Computed values

We ran AMSET without the carriers' screening of phonons (r2SCAN's bands fitted to HSE06's, with spin-orbit coupling) on SrPb4Se5 (I4/m) (temperature: 600, bands: hse06, carriers: electrons, doping: 19) and found that its thermoelectric power from AMSET for 10¹⁹ electrons/cm³ at 600 K is -347 μV/K, its maximum n-type power factor at 600 K (AMSET) is 15.6 μW/(cm K²), its AMSET power factor at 600 K and optimal electron doping along the most favourable axis is 25.5 μW/(cm K²), its thermoelectric power factor (PF) anisotropy ratio, best/worst axis, with electron doping optimised for the best axis (AMSET, T = 600 K) is 2.4 and its maximum figure of merit zT under electron doping at 600 K using an assumed lattice thermal conductivity is 0.63.

We ran AMSET without the carriers' screening of phonons (r2SCAN's bands fitted to HSE06's, with spin-orbit coupling) on BaHfS3 (Pnma) (temperature: 600, bands: hse06, carriers: electrons, doping: 19) and found that its thermoelectric power from AMSET for 10¹⁹ electrons/cm³ at 600 K is -376 μV/K, its maximum n-type power factor at 600 K (AMSET) is 14.3 μW/(cm K²), its AMSET power factor at 600 K and optimal electron doping along the most favourable axis is 15.5 μW/(cm K²), its thermoelectric power factor (PF) anisotropy ratio, best/worst axis, with electron doping optimised for the best axis (AMSET, T = 600 K) is 1.1 and its maximum figure of merit zT under electron doping at 600 K using an assumed lattice thermal conductivity is 0.47.

When SnCu2BaTe4 (P3121, No. 152) (temperature: 600, bands: hse06, carriers: electrons, doping: 19) is calculated with AMSET without the carriers' screening of phonons (r2SCAN's bands fitted to HSE06's, with spin-orbit coupling), the thermoelectric power from AMSET for 10¹⁹ electrons/cm³ at 600 K is -397 μV/K, the maximum n-type power factor at 600 K (AMSET) is 10.2 μW/(cm K²), the AMSET power factor at 600 K and optimal electron doping along the most favourable axis is 12.2 μW/(cm K²), the thermoelectric power factor (PF) anisotropy ratio, best/worst axis, with electron doping optimised for the best axis (AMSET, T = 600 K) is 2.0 and the maximum figure of merit zT under electron doping at 600 K using an assumed lattice thermal conductivity is 0.50.